With the Bethe-Salpeter equation (on r2SCAN's bands, from HSE06's gap), we obtain for SrLi2O2 [Pnma, orthorhombic] (gap: HSE06) a photon energy of the first bright exciton (counted from HSE06's gap) of 5.39 eV. Calculations on a H interstitial (H_i) in PtYLu2 [Pnma, orthorhombic] with r²SCAN yield a binding energy of one added H atom of 0.97 eV, a volume that one added H atom takes up of 3.3 Å³ and a change of the cell's net moment with one H atom added of -0.83 μB. With r²SCAN, we obtain for Pt5Si2 [C2/c, monoclinic] a formation energy of -0.55 eV per atom. With r²SCAN, we obtain for Zr2Hf(11-1) [C2/m, monoclinic] a surface energy of 1.93 J/m².